crystal; space group; system; theory; remark; result
4H-SiC; P63mc; Cl on C's site next to a vacancy of Si, in its lowest form at each charge; r2SCAN meta-GGA; not checked against measurements; "lowest principal value of the elastic dipole (positive if it expands the crystal) (charge 0) 7.1 eV; middle principal value of the elastic dipole (positive if it expands the crystal) (charge 0) 10.7 eV; highest principal value of the elastic dipole (positive if it expands the crystal) (charge 0) 15.4 eV"
cluster of 4 Al atoms on a single layer of 1T-SnS2; -; energetically preferred 3D or upright adsorption geometry; r2SCAN+rVV10; -; "shortest Al-Al distance within the cluster 2.59 Å; shortest distance to a surface S atom 2.27 Å; net Bader charge on the cluster 4.84 e; net Hirshfeld spin moment on the cluster 0.0 μB; adhesion energy against the free cluster frozen in this shape (positive if bound) 5.46 eV"
cubic BN; -; H-Be pair (H_{i}–Be_{B}), q = 0, point group Cs; HSE06 at r2SCAN's lattice; -; "bond length H-N (at the defect) 1.016 Å; distance H···N (to the nearest acceptor that the defect's H faces) 1.716 Å; bond length Be-H (at the defect) 1.404 Å"
Ge(110), with one H on each top Ge atom; -; etch step (*Ge)(*GeH)2GeH + NF2(g) → (*Ge)(*GeH)2Ge• + NHF2(g) (NF2• taking H), 1.36 nm² cell; transition-state theory on HSE06-D3(BJ)//r2SCAN+rVV10; "this method missed its lab check on barriers; semilocal DFT tends to lower or remove radicals' barriers"; "log10 of the rate of crossing the barrier in s⁻¹ (from the gas at 1 Torr, per free site, 25 °C) -1.6; log10 of the rate of crossing the barrier in s⁻¹ (from the gas at 1 Torr, per free site, 250 °C) 0.2; log10 of the rate of crossing the barrier in s⁻¹ (from the gas at 1 Torr, per free site, 600 °C) 1.4"
surface reaction RuCl2(CO)3_ads → RuCl2(CO)2_ads + CO_ads on Ru(0001) with a Cl precoverage of 3.9 × 10¹⁴ atoms/cm²; -; in-plane cell area 1.02 nm²; RPBE//rev-vdW-DF2; "the saddle has no imaginary mode on a rigid slab; the layer rearranges into a higher form than its reference, and a lower one may exist; any barrier to entering the layer is left out"; energy of the transition state relative to the gas-phase reactant -1.30 eV
thermal ALD of RuAl on Al/Ru-terminated RuAl(110) from Ru(acac)2(CO)2, then AlH(CH3)2; -; doses: 10 Pa for 2 s then 100 Pa for 10 s, with 5 s purges, acac: acetylacetonate; a mean-field microkinetic model on RPBE//rev-vdW-DF2 (worse than guessing on published processes); "this model missed its lab check; the model has no sink for the precursor's carbon, so any that stays limits growth; no growth of RuAl, with solid C favoured; that may be false, as this functional puts deposition too far uphill; not yet steady"; "net Al growth per cycle (200 °C) 0.64 atoms/nm²; net Ru growth per cycle (200 °C) 0.00 atoms/nm²"
In-Ga-O in the amorphous phase (In:Ga at. ratio 1:2); -; "O atom (bonded to 2 In and 1 Ga; 3.44 Å from the defect) at an O vacancy holding one H (charge -1; as H on metal; the missing O was bonded to 2 Ga; nearest metals Ga at 1.4 Å, Ga at 1.7 Å, Ga at 2.6 Å, In at 2.9 Å and In at 3.5 Å)"; LAK on r2SCAN geometries; "such values missed their lab check; a learned potential made the glass; metals trap two of the electrons, and in HSE06 such forms are almost never as stable as charge +1"; quadrupole coupling C_Q of ¹⁷O 3.35 MHz
Ta; Im-3m, no. 229; vacancy-Ag pair (VTa–AgTa), at the global minimum of its migration energy profile; RPBE; the same calculation in PBEsol missed its lab check; relaxation volume -8.8 Å³
amorphous In-Ga-Zn oxide (In:Ga:Zn = 5:1:6); -; "O atom (bonded to 1 In and 2 Zn; 2.79 Å from the defect) at an O vacancy (charge +2; the missing O was bonded to 3 In and 1 Ga; nearest metals In at 2.4 Å, In at 2.5 Å, Ga at 2.6 Å, In at 2.8 Å and Zn at 3.4 Å)"; r2SCAN meta-GGA; "such values missed their lab check; a learned potential made the glass"; "quadrupole coupling C_Q of ¹⁷O 4.21 MHz; field-gradient asymmetry η 0.54"
amorphous Ga-Zn oxide (Ga:Zn = 1:1); -; "O atom (of a hydroxyl; neighbours Zn at 2.05 Å (which has 4 O), Ga at 2.08 Å (5 O), Zn at 2.15 Å (4 O); H at 0.978 Å; 0.98 Å from the defect) at interstitial H (charge +1; as a hydroxyl; nearest metals Zn at 2.4 Å, Ga at 2.4 Å, Zn at 2.4 Å, Ga at 2.6 Å and Zn at 3.0 Å), 1 eV broadening, energy scale calibrated to ZnO's measured peak"; LAK with a full core hole on r2SCAN geometries; "not checked against measurements; a learned potential made the glass"; peak cross-section of the O K-edge absorption (the only peak) 1.43 Mb
Zn-on-Hf substitutional defect near the amorphous HfO2/amorphous InGaZnO4 heterointerface; -; within a-HfO2, 0.5 Å beyond interface 2, first shell of 8 O; HSE06 hybrid DFT; "one site in one model; a metastable level; includes a wider rearrangement of the stack; involves a charge at which the stack's own anions bond to each other; not converged with the cell's size; this method missed its lab check"; "transition level above valence band of amorphous InGaZnO4 (+2/+1) 1.54 eV; transition level below conduction band of amorphous InGaZnO4 (+2/+1) 1.08 eV; transition level above valence band of amorphous HfO2 (+2/+1) 1.03 eV; transition level below conduction band of amorphous HfO2 (+2/+1) 4.53 eV; transition level above valence band of amorphous InGaZnO4 (+1/0) 1.29 eV; transition level below conduction band of amorphous InGaZnO4 (+1/0) 1.33 eV"
amorphous indium gallium zinc oxide with an atomic ratio of In:Ga:Zn = 5:1:3; -; "O atom (bonded to 1 Ga and 3 Zn; 3.11 Å from the defect) at interstitial H (charge -1; as a hydroxyl; nearest metals Zn at 2.4 Å, Zn at 2.5 Å, In at 2.7 Å, In at 3.0 Å and Zn at 3.1 Å)"; r2SCAN meta-GGA; "such values missed their lab check; a learned potential made the glass; it may ionize in a larger cell; metals trap two of the electrons, and in HSE06 such forms are almost never as stable as charge +1"; "quadrupole coupling C_Q of ¹⁷O -2.02 MHz; field-gradient asymmetry η 0.86"
Mo; Im-3m, no. 229; W-F pair (W on Mo's site and F off-centre on a vacant Mo site), separated by 3.80 Å, their lattice sites by 4.46 Å, 2 host atoms adjacent to both, 5 Mo around F, 108-site supercell; r2SCAN meta-GGA; -; "shortest F-Mo distance 2.18 Å; displacement of F off the lattice site 1.05 Å"
diffusion of Ru along the Σ9 (221)[1-10] symmetric tilt grain boundary of fcc Rh; -; -; GGA-PBEsol; the same calculation in r2SCAN missed its lab check; "activation energy including any defect formation (along [1-10]) 2.63 eV; activation energy including any defect formation (along [11-4]) 2.63 eV"
shorted metal-ferroelectric-metal structure of Pca2_1 Hf0.5Zr0.5O2(001) with Re(0001) as top and bottom electrodes; -; single-domain ordered-alloy slab with 8 cation planes, hexagonal close-packed rhenium strained to match it, abrupt contacts, P = 0 for cubic fluorite; r2SCAN+rVV10; "not checked against measurements; the electrode is strained by up to 5.5%"; out-of-plane electric field in the film (negative if it opposes the polarization) 5.2 MV/cm
cubic Y2O3; Ia-3, no. 206; substitutional Sc impurity at the Y site (ScY), charge +1, spin 1/2, on the Y site with 6 O at a mean 2.28 Å, about C1 symmetry, nucleus: O with 4 Y at 2.23 to 2.35 Å, 2.98 Å from the atom with the most spin; r2SCAN on HSE06 geometries; in a test radical the isotropic part was over 25% off the all-electron value; "isotropic ¹⁷O hyperfine coupling a -5.05 MHz; axial ¹⁷O hyperfine coupling b (A∥ = a + 2b) -6.73 MHz"
interstitial O in amorphous Ga-Zn oxide (Ga:Zn = 5:1); -; at a site where it rests at charge 0 as a peroxide ion, with O bonded to Ga at 1.92 Å, Ga at 2.02 Å, and O bonded to Zn at 1.99 Å, Ga at 2.05 Å, Fermi level at the conduction band minimum, against ½O2; HISS; "a learned potential made the glass; not checked against measurements, and a related check on crystals missed; a single hole may be bound too weakly; one site in one model"; formation energy (charge -1) -0.77 eV
reaction Ni(CH2CHCH2)(Cp)* → Ni(Cp)* + CH2CHCH2* on Ni-terminated δ-Ni2Si(100) (axes b < a < c) precovered with 2.9 N(CH3)2 per nm²; -; in-plane cell area 1.05 nm²; harmonic transition-state theory on rev-vdW-DF2; "this method missed its lab check on clean surfaces' barriers; the surface itself rearranges; the layer rearranges into a higher form than its reference, and a lower one may exist; may be too fast, as any rise to the separated fragments isn't counted"; log10 of the reaction probability per collision from the gas (300 °C, if the layer doesn't block it) -1.2
ferroelectric SrBi2Ta2O9; -; substitutional Si impurity at the Bi site (SiBi); r2SCAN meta-GGA; -; Bader charge of the Si atom (defect charge +1) 3.29 e
C; Fd-3m, no. 227; vacancy-B pair (VC–BC), spin-polarized, total moment 2 μB at charge state -1 and 1 μB at charge state -2; HISS; "the pair isn't bound at some charges; such values missed their lab check"; "emission width at 0 K (electron capture at charge -1) 0.25 eV; emission width at 0 K (hole capture at charge -2) 0.28 eV"
interstitial F in amorphous InGaZnO4 of low density (5.24 g/cm³); -; at a site where it rests at charge -1 as a fluoride ion, with F bonded to Zn at 2.05 Å, In at 2.19 Å, Fermi level at the conduction band minimum, against ½F2; HSE06 hybrid DFT; "a learned potential made the glass; not checked against measurements; one site in one model"; formation energy (charge -1) -3.18 eV
pristine (010) facet of Pnma NiSi (smallest lattice constant b); -; C atom (bonded to 2 H and O, and to Si of the surface) of intact adsorbed HCHO, coverage = 0.89/nm2; PBEsol ΔSCF on r2SCAN+rVV10 geometries; "its lab check passed, but had no case like this; the thin slab distorts; the surface is metastable, as it has a lower form"; core-level C 1s binding energy (from the Fermi level, calibrated to one measured line) 285.11 eV
beta-Ga2O3; -; Ti-C pair (TiGa–CO), charge -1, on the O site with 4 Ga at 1.87 to 2.07 Å and the Ga site with 6 O at 1.94 to 2.07 Å, atom: C with 3 Ga at 1.88 to 2.00 Å and 1 Ti at 1.93 Å, part of the defect; r2SCAN meta-GGA; -; Bader charge of C (ground state) -1.55 e
wet chemical oxidation of the Ge-Si bond in SiGe (cluster model GeH3-SiH3) by aqueous H2SO5; -; +3 explicit H2O, [preassociated etchant] = 1 M, one-step oxidation; ωB97M-V/SMD//B3LYP-D4; "this method missed its lab check; ωB97M-V's barriers for Ge and SiGe are far above those from measured etch rates"; "Gibbs energy barrier at 25 °C (largest rise from the reactants or any minimum reached first) 131.5 kJ/mol; log10 of the Eyring rate per bond in s⁻¹ (25 °C, 1 mol/L of preassociated etchant) -10.2"
thermal ALD of CoSi2 on Co/Si-terminated CoSi2(110) from Co(Me-amd)2, then Si2Cl6, then H2; -; doses: 10 Pa for 2 s then 100 Pa for 10 s then 100 Pa for 10 s, with 5 s purges, Me-amd: N,N'-dimethylacetamidinate; a mean-field microkinetic model on rev-vdW-DF2 (worse than guessing on published processes); "this model missed its lab check; the model has no sink for the precursor's carbon, so any that stays limits growth; no growth of CoSi2, with solid C favoured; that may be false, as this functional puts deposition too far uphill"; "net Co growth per cycle (100 °C) 0.00 atoms/nm²; net Si growth per cycle (100 °C) 0.00 atoms/nm²"
polar Pca2_1 Hf0.5Zr0.5O2(001) slab between the Ti faces of two TiN(111) electrodes shorted together; -; 8 cation planes thick, ordered alloy, rock-salt TiN strained to fit the film, abrupt single-domain model, polarization counted from cubic fluorite, with Y in place of all the outermost cations and 1/2 O removed for each outermost cation at its top interface, polarized away from the top interface, planes counted from the interface that the polarization points away from; r2SCAN+rVV10; "not checked against measurements; the film became distorted at an interface"; "density of states at the Fermi level in cation plane 7 0.042 per eV per cation; density of states at the Fermi level in cation plane 8 0.31 per eV per cation"
2H-MoS2; P63/mmc; Cl on S's site next to N on S's site, 2H polytype, at the measured lattice, charge 0, atom: N with 3 Mo at 1.99 to 2.00 Å, part of the defect; r2SCAN meta-GGA; -; Bader charge of N (ground state) -1.15 e
Sn atom inserted into amorphous HfO2; -; charge state +2, averaged over cells; r2SCAN meta-GGA; a learned potential made the glass; "Bader charge of Sn (at the transition state of migration) 1.44 e; net spin moment (at the transition state of migration) 0.0 μB; distance from Sn to its nearest atom (at the transition state of migration) 2.09 Å; strain energy of the glass (at the transition state of migration) 5.36 eV"
La–Sc co-doped polar o-phase ZrO2 (Pca2_1) with La on 3.12% and Sc on 3.12% of cation sites, compensated by vacancies on 1.56% of O sites; -; σ = 0, Zr30LaScO63 SQS (one configuration), homogeneous P reversal through P4_2/nmc; GGA-PBEsol; "the same calculation in r2SCAN+rVV10 missed its lab check; real films switch at far lower fields"; "intrinsic coercive field from the path's steepest slope (forward) 8.9 MV/cm; intrinsic coercive field from the path's steepest slope (backward) 4.7 MV/cm"
interstitially incorporated C close to where the SiO2 film meets the 4H-SiC(1-100) substrate; -; 6.2 Å deep in the 4H-SiC at interface 2, +2 charge state bonded to 1 C + 2 Si, -2 charge state bonded to 4 Si; HISS; "one site in one model; the same calculation in HSE06 missed its lab check"; effective correlation energy U (charge +1) 0.76 eV
reaction Co(acac)3* + H* → Co(acac)2* + Hacac* on Co/Si-terminated CoSi(100) precovered with 10.2 H per nm²; -; 1.56 nm² cell, Hacac: acetylacetone (enol), acac: acetylacetonate; rev-vdW-DF2; "the barrier may be too low, as DFT didn't follow the whole path; DFT didn't follow the whole path"; "Co-O distance in the transition state (breaking bond) 2.01 Å; O-H distance in the transition state (forming bond) 1.32 Å; magnitude of the transition state's imaginary frequency (rigid slab) 1126 cm-1; net Bader charge on the adsorbate in the transition state -0.82 e; zero-point correction to the forward barrier -0.14 eV"
H interstitial in amorphous In-Mg-Zn-O (In:Mg:Zn = 3:1:2); -; average over sites; HSE06 (relaxed in HSE06); "a learned potential made the glass; not checked against measurements; the RPA puts such levels lower in energy"; transition level below conduction band (+1/-1, counting only the hydride at -1) -0.98 eV